DFT results

harmonic transition-state theory on optB88-vdW//rev-vdW-DF2 run on *SiICH2CHCH2 → *CH2CHCH2 + *SiI on the Si-terminated (111) facet of NiSi2 (remark: the same calculation in rev-vdW-DF2 missed its lab check on barriers; no saddle, as the path falls straight to the products) finished: base-10 logarithm of the forward reaction rate constant in s⁻¹ at 200 °C = 7.2, base-10 logarithm of the forward reaction rate constant in s⁻¹ at 300 °C = 8.4, base-10 logarithm of the forward reaction rate constant in s⁻¹ at 400 °C = 9.3, log10 of the reverse rate coefficient in s⁻¹ per surface site at 300 °C, for unit coverages of the reacting species = 10.8
harmonic transition-state theory on optB88-vdW//rev-vdW-DF2 run on loss of one Cl atom from adsorbed AlCl4 to the Al/Ir-terminated IrAl(110) surface, leaving AlCl3* and Cl* (remark: the same calculation in rev-vdW-DF2 missed its lab check on barriers; an earlier saddle may be higher) finished: base-10 logarithm of the forward reaction rate constant in s⁻¹ at 200 °C = 9.3, base-10 logarithm of the forward reaction rate constant in s⁻¹ at 300 °C = 9.8, base-10 logarithm of the forward reaction rate constant in s⁻¹ at 400 °C = 10.3, log10 of the reverse rate coefficient in s⁻¹ per surface site at 300 °C, for unit coverages of the reacting species = 5.2
harmonic transition-state theory on r2SCAN+rVV10//rev-vdW-DF2 run on the reaction HCOOH* → COOH* + H* on Ru(0001) precovered with 1.3 PhEt per nm², 1.59 nm² cell, PhEt: ethylbenzene (remark: the same calculation in rev-vdW-DF2 missed its lab check on clean surfaces' barriers) finished: base-10 logarithm of the forward reaction rate constant in s⁻¹ at 200 °C = 13.0, base-10 logarithm of the forward reaction rate constant in s⁻¹ at 300 °C = 13.0, base-10 logarithm of the forward reaction rate constant in s⁻¹ at 400 °C = 12.9, log10 of the reverse rate coefficient in s⁻¹ per surface site at 300 °C, for unit coverages of the reacting species = 1.9
harmonic transition-state theory on RPBE//rev-vdW-DF2 run on the reaction CHOH* → HCO* + H* on Rh(111) finished: base-10 logarithm of the forward reaction rate constant in s⁻¹ at 200 °C = 9.6, base-10 logarithm of the forward reaction rate constant in s⁻¹ at 300 °C = 10.3, base-10 logarithm of the forward reaction rate constant in s⁻¹ at 400 °C = 10.8, log10 of the reverse rate coefficient in s⁻¹ per surface site at 300 °C, for unit coverages of the reacting species = 6.4
harmonic transition-state theory on optB88-vdW//rev-vdW-DF2 run on the reaction HCl* → Cl* + H* on Si-terminated tetragonal MoSi2(112) precovered with 3.2 Cl per nm², 1.24 nm² cell (remark: the same calculation in rev-vdW-DF2 missed its lab check on clean surfaces' barriers) finished: base-10 logarithm of the forward reaction rate constant in s⁻¹ at 200 °C = 9.0, base-10 logarithm of the forward reaction rate constant in s⁻¹ at 300 °C = 9.7, base-10 logarithm of the forward reaction rate constant in s⁻¹ at 400 °C = 10.1, log10 of the reverse rate coefficient in s⁻¹ per surface site at 300 °C, for unit coverages of the reacting species = -0.3
harmonic transition-state theory on rev-vdW-DF2 run on CCHCC* fragmentation step giving CHC* + C2* on a CoAl(110) slab with an Al/Co mixed termination (remark: this method missed its lab check on barriers) finished: base-10 logarithm of the forward reaction rate constant in s⁻¹ at 200 °C = 0.2, base-10 logarithm of the forward reaction rate constant in s⁻¹ at 300 °C = 2.3, base-10 logarithm of the forward reaction rate constant in s⁻¹ at 400 °C = 3.8
harmonic transition-state theory on rev-vdW-DF2 run on the reaction SiH2N(CH3)2* → N(CH3)2* + SiH2* on Si-terminated PtSi(011) (axes b < a < c) (remark: this method missed its lab check on barriers) finished: base-10 logarithm of the forward reaction rate constant in s⁻¹ at 200 °C = 8.1, base-10 logarithm of the forward reaction rate constant in s⁻¹ at 300 °C = 9.0, base-10 logarithm of the forward reaction rate constant in s⁻¹ at 400 °C = 9.7, log10 of the reverse rate coefficient in s⁻¹ per surface site at 300 °C, for unit coverages of the reacting species = 8.3
harmonic transition-state theory on RPBE//rev-vdW-DF2 run on the reaction CH2CCHCCH2* → CH2CCHCCH* + H* on Mo(111) finished: base-10 logarithm of the forward reaction rate constant in s⁻¹ at 200 °C = 8.4, base-10 logarithm of the forward reaction rate constant in s⁻¹ at 300 °C = 9.1, base-10 logarithm of the forward reaction rate constant in s⁻¹ at 400 °C = 9.7, log10 of the reverse rate coefficient in s⁻¹ per surface site at 300 °C, for unit coverages of the reacting species = 7.1
harmonic transition-state theory on RPBE//rev-vdW-DF2 run on the reaction SiHN(CH3)2* → N(CH3)2* + SiH* on Si-terminated C54-TiSi2(111) finished: base-10 logarithm of the forward reaction rate constant in s⁻¹ at 200 °C = 3.0, base-10 logarithm of the forward reaction rate constant in s⁻¹ at 300 °C = 4.6, base-10 logarithm of the forward reaction rate constant in s⁻¹ at 400 °C = 5.7, log10 of the reverse rate coefficient in s⁻¹ per surface site at 300 °C, for unit coverages of the reacting species = 9.4
harmonic transition-state theory on RPBE//rev-vdW-DF2 run on NH2* → NH* + H* on the Mo/N-terminated β-Mo2N(001) surface finished: base-10 logarithm of the forward reaction rate constant in s⁻¹ at 200 °C = 1.4, base-10 logarithm of the forward reaction rate constant in s⁻¹ at 300 °C = 3.4, base-10 logarithm of the forward reaction rate constant in s⁻¹ at 400 °C = 4.9, log10 of the reverse rate coefficient in s⁻¹ per surface site at 300 °C, for unit coverages of the reacting species = 0.7
harmonic transition-state theory on r2SCAN+rVV10//rev-vdW-DF2 run on *CHCHO → *C2H2 + *O over W(110) (remark: the same calculation in rev-vdW-DF2 missed its lab check on barriers) finished: base-10 logarithm of the forward reaction rate constant in s⁻¹ at 200 °C = 11.1, base-10 logarithm of the forward reaction rate constant in s⁻¹ at 300 °C = 11.5, base-10 logarithm of the forward reaction rate constant in s⁻¹ at 400 °C = 11.7, log10 of the reverse rate coefficient in s⁻¹ per surface site at 300 °C, for unit coverages of the reacting species = -13.8
harmonic transition-state theory on optB88-vdW//rev-vdW-DF2 run on surface reaction SiFI_ads → SiF_ads + I_ads on CoSi(100), Co/Si termination (remark: the same calculation in rev-vdW-DF2 missed its lab check on barriers) finished: base-10 logarithm of the forward reaction rate constant in s⁻¹ at 200 °C = 10.2, base-10 logarithm of the forward reaction rate constant in s⁻¹ at 300 °C = 10.6, base-10 logarithm of the forward reaction rate constant in s⁻¹ at 400 °C = 10.9, log10 of the reverse rate coefficient in s⁻¹ per surface site at 300 °C, for unit coverages of the reacting species = 12.4
harmonic transition-state theory on optB88-vdW//rev-vdW-DF2 run on Cl-elimination step SiCl2OCH(CH2N(CH3)2)(CH3)(ad) → SiClOCH(CH2N(CH3)2)(CH3)(ad) + Cl(ad) on the Ni termination of δ-Ni2Si(100) (axis convention b < a < c) (remark: the same calculation in rev-vdW-DF2 missed its lab check on barriers) finished: base-10 logarithm of the forward reaction rate constant in s⁻¹ at 200 °C = 10.1, base-10 logarithm of the forward reaction rate constant in s⁻¹ at 300 °C = 10.6, base-10 logarithm of the forward reaction rate constant in s⁻¹ at 400 °C = 10.9, log10 of the reverse rate coefficient in s⁻¹ per surface site at 300 °C, for unit coverages of the reacting species = 8.9
harmonic transition-state theory on optB88-vdW//rev-vdW-DF2 run on CH3CH(CH3)NCHCO* fragmentation step giving CH3CH(CH3)NCH* + CO* on an Ni(111) slab (remark: the same calculation in rev-vdW-DF2 missed its lab check on barriers) finished: base-10 logarithm of the forward reaction rate constant in s⁻¹ at 200 °C = 8.8, base-10 logarithm of the forward reaction rate constant in s⁻¹ at 300 °C = 9.7, base-10 logarithm of the forward reaction rate constant in s⁻¹ at 400 °C = 10.3, log10 of the reverse rate coefficient in s⁻¹ per surface site at 300 °C, for unit coverages of the reacting species = 1.0
harmonic transition-state theory on optB88-vdW//rev-vdW-DF2 run on *SiHF2 → *SiF2 + *H on NbSi2(10-12) (Si-terminated) (remark: the same calculation in rev-vdW-DF2 missed its lab check on barriers) finished: base-10 logarithm of the forward reaction rate constant in s⁻¹ at 200 °C = 10.6, base-10 logarithm of the forward reaction rate constant in s⁻¹ at 300 °C = 11.1, base-10 logarithm of the forward reaction rate constant in s⁻¹ at 400 °C = 11.4, log10 of the reverse rate coefficient in s⁻¹ per surface site at 300 °C, for unit coverages of the reacting species = 8.6
harmonic transition-state theory on rev-vdW-DF2 run on the reaction Al(EtCp)Cl* → Al(EtCp)* + Cl* on Al/Ni-terminated NiAl(110) (remark: this method missed its lab check on barriers) finished: base-10 logarithm of the forward reaction rate constant in s⁻¹ at 200 °C = 10.9, base-10 logarithm of the forward reaction rate constant in s⁻¹ at 300 °C = 11.1, base-10 logarithm of the forward reaction rate constant in s⁻¹ at 400 °C = 11.3, log10 of the reverse rate coefficient in s⁻¹ per surface site at 300 °C, for unit coverages of the reacting species = 11.8
harmonic transition-state theory on rev-vdW-DF2 run on reaction 2 NH2* → NH3* + NH* on Hf/N-terminated HfN(100) (remark: this method missed its lab check on barriers; the program warned about an electronic state) finished: base-10 logarithm of the per-site forward rate constant in s⁻¹ at 200 °C and unit coverages = 3.5, base-10 logarithm of the per-site forward rate constant in s⁻¹ at 300 °C and unit coverages = 5.6, base-10 logarithm of the per-site forward rate constant in s⁻¹ at 400 °C and unit coverages = 7.1
harmonic transition-state theory on r2SCAN+rVV10//rev-vdW-DF2 run on reaction Ir(cyclo[CCH2CH2CHCHCH2CH2CH])(MeCp)* → Ir(MeCp)* + cyclo[CCH2CH2CHCHCH2CH2CH]* on Ir(211) (remark: the same calculation in rev-vdW-DF2 missed its lab check on barriers) finished: base-10 logarithm of the forward reaction rate constant in s⁻¹ at 200 °C = 12.3, base-10 logarithm of the forward reaction rate constant in s⁻¹ at 300 °C = 12.3, base-10 logarithm of the forward reaction rate constant in s⁻¹ at 400 °C = 12.4, log10 of the reverse rate coefficient in s⁻¹ per surface site at 300 °C, for unit coverages of the reacting species = 7.1
harmonic transition-state theory on optB88-vdW//rev-vdW-DF2 run on dissociation of AlH(N(CH3)2)* into Al(N(CH3)2)* and H* on Al/Sc-terminated Al3Sc(111) (remark: the same calculation in rev-vdW-DF2 missed its lab check on barriers) finished: base-10 logarithm of the forward reaction rate constant in s⁻¹ at 200 °C = 7.9, base-10 logarithm of the forward reaction rate constant in s⁻¹ at 300 °C = 9.0, base-10 logarithm of the forward reaction rate constant in s⁻¹ at 400 °C = 9.8, log10 of the reverse rate coefficient in s⁻¹ per surface site at 300 °C, for unit coverages of the reacting species = 9.1
harmonic transition-state theory on RPBE//rev-vdW-DF2 run on reaction SiH* → H* + Si* on Si-terminated CoSi2(111) finished: base-10 logarithm of the forward reaction rate constant in s⁻¹ at 200 °C = 3.7, base-10 logarithm of the forward reaction rate constant in s⁻¹ at 300 °C = 5.4, base-10 logarithm of the forward reaction rate constant in s⁻¹ at 400 °C = 6.6, log10 of the reverse rate coefficient in s⁻¹ per surface site at 300 °C, for unit coverages of the reacting species = 6.0
harmonic transition-state theory on rev-vdW-DF2 run on *SiH3CH3 → *SiH2CH3 + *H on Mo3Si(110) (Si-terminated) (remark: this method missed its lab check on barriers) finished: base-10 logarithm of the forward reaction rate constant in s⁻¹ at 200 °C = 10.1, base-10 logarithm of the forward reaction rate constant in s⁻¹ at 300 °C = 10.6, base-10 logarithm of the forward reaction rate constant in s⁻¹ at 400 °C = 10.9, log10 of the reverse rate coefficient in s⁻¹ per surface site at 300 °C, for unit coverages of the reacting species = 10.5, log10 of the fraction of gas-phase collisions with the surface that lead to reaction at 300 °C = 0.0
harmonic transition-state theory on r2SCAN+rVV10//rev-vdW-DF2 run on CH2C(CH)CCH_ads → CH2C(C)CCH_ads + H_ads step on the Ru/Si-terminated surface of CsCl-type RuSi(110) (remark: the same calculation in rev-vdW-DF2 missed its lab check on barriers; the surface itself rearranges) finished: base-10 logarithm of the forward reaction rate constant in s⁻¹ at 200 °C = 3.3, base-10 logarithm of the forward reaction rate constant in s⁻¹ at 300 °C = 5.1, base-10 logarithm of the forward reaction rate constant in s⁻¹ at 400 °C = 6.4, log10 of the reverse rate coefficient in s⁻¹ per surface site at 300 °C, for unit coverages of the reacting species = 9.6
harmonic transition-state theory on r2SCAN+rVV10//rev-vdW-DF2 run on the reaction CN* → C* + N* on Si-terminated IrSi(011) (axes b < a < c) (remark: the same calculation in rev-vdW-DF2 missed its lab check on barriers; the barrier may be too low, as DFT didn't follow the whole path) finished: base-10 logarithm of the forward reaction rate constant in s⁻¹ at 200 °C = -21.1, base-10 logarithm of the forward reaction rate constant in s⁻¹ at 300 °C = -15.2, base-10 logarithm of the forward reaction rate constant in s⁻¹ at 400 °C = -11.1, log10 of the reverse rate coefficient in s⁻¹ per surface site at 300 °C, for unit coverages of the reacting species = 2.6
harmonic transition-state theory on rev-vdW-DF2 run on reaction of adsorbed NH3 with adsorbed F to give adsorbed NH2 and adsorbed HF on Al-terminated γ-TiAl(110) (remark: this method missed its lab check on barriers; a lower minimum lies just before the saddle) finished: base-10 logarithm of the per-site forward rate constant in s⁻¹ at 200 °C and unit coverages = -3.0, base-10 logarithm of the per-site forward rate constant in s⁻¹ at 300 °C and unit coverages = -0.3, base-10 logarithm of the per-site forward rate constant in s⁻¹ at 400 °C and unit coverages = 1.6